| Crystal | Symmetry | Case | Method | Remark | Result |
|---|---|---|---|---|---|
| ZnCr2Se4 | #227 | -2.4% uniaxial strain along [111] | SevenNet-0 (machine-learned potential) | - | energy relative to the unstrained cell 2.629 meV/atom; uniaxial stress, positive in tension -1.619 GPa |
| anatase hafnium oxide | - | -3% biaxial strain in the (001) plane, other dimensions held | PBE | - | energy relative to the unstrained cell 40.23 meV/atom; mean in-plane stress, positive in tension -15.90 GPa |
| zinc telluride | #186 | -0.5% uniaxial strain along [0001] | LDA | - | energy relative to the unstrained cell 0.166 meV/atom; uniaxial stress, positive in tension -0.381 GPa |
| Si5C3Ge2 | #119 | -3% biaxial strain in the (001) plane | r²SCAN | doubtful | energy relative to the unstrained cell 15.70 meV/atom |
| Na2In2GeS6 | #9 | +2.25% uniaxial strain along [100], other dimensions held | PET-OMAD-S (machine-learned potential) | - | energy relative to the unstrained cell 1.445 meV/atom; uniaxial stress, positive in tension 0.824 GPa |
| chalcopyrite CuGaSe2 | I-42d | -0.8% biaxial strain in the (001) plane | PET-OMAD-S (machine-learned potential) | - | energy relative to the unstrained cell 0.639 meV/atom; mean in-plane stress, positive in tension -0.597 GPa |
| ZnC2Se2 | #7 | +2.4% biaxial strain in the (010) plane | PBEsol | - | energy relative to the unstrained cell 4.909 meV/atom; mean in-plane stress, positive in tension 2.514 GPa |
| Mg2HgSeTe2 | #119 | +2.4% biaxial strain in the (001) plane | PET-MAD-S 1.6 (machine-learned potential) | - | energy relative to the unstrained cell 3.950 meV/atom; mean in-plane stress, positive in tension 0.858 GPa |
| In6Se7 | #11 | +0.8% biaxial strain in the (001) plane | PBEsol | - | energy relative to the unstrained cell 0.722 meV/atom; mean in-plane stress, positive in tension 0.583 GPa |
| ordered W0.5Mo0.5Se2 | - | ultrathin sheet, +2.4% uniaxial strain along a shortest lattice vector, other dimensions held | GFN1-xTB (tight binding) | - | energy relative to the unstrained cell 5.006 meV/atom; uniaxial stress, positive in tension 2.030 N/m |
| Ru4GeSi3 | R3 | +3% biaxial strain in the (11-20) plane | PET-OMat-S (machine-learned potential) | - | energy relative to the unstrained cell 24.55 meV/atom; mean in-plane stress, positive in tension 9.273 GPa |
| MnFeCo6 | #123 | -2.4% uniaxial strain along [110] | MACE-MPA-0 (machine-learned potential) | - | energy relative to the unstrained cell 3.607 meV/atom; uniaxial stress, positive in tension -4.694 GPa |